| Compound | System | Method | Remark | Isotropic ²⁹Si hyperfine coupling a [MHz] | Axial ²⁹Si hyperfine coupling b (A∥ = a + 2b) [MHz] |
|---|---|---|---|---|---|
| 4H-carborundum | C-on-Si antisite defect adjacent to a vanadium dopant on a Si site, 4H polytype, charge -1, spin 1, on the quasi-cubic site of Si and the quasi-cubic site of Si, about C1 symmetry, nucleus: Si with 4 C at 1.83 to 1.90 Å, 3.11 Å from the atom with the most spin | DD-PBE0 on HSE06 geometries | the isotropic part lacks core polarization | -17.0 | -0.88 |
| diamond cubic elemental silicon | Zn–Cr defect pair (Zn_Si–Cr_i), charge -1, spin 5/2, about C3v symmetry, nucleus: Si with 4 Si at 2.36 Å, 4.53 Å from the atom with the most spin, mean of 3 alike | PBEsol on HSE06 geometries | the isotropic part lacks core polarization | -5.22 | -0.06 |